Q: What does r2SCAN meta-GGA give for Cd4Se3Te (P3m1)?
A: The wavenumber of the lowest-lying optical phonon at the Brillouin zone centre (negative if imaginary) is 24.72 1/cm.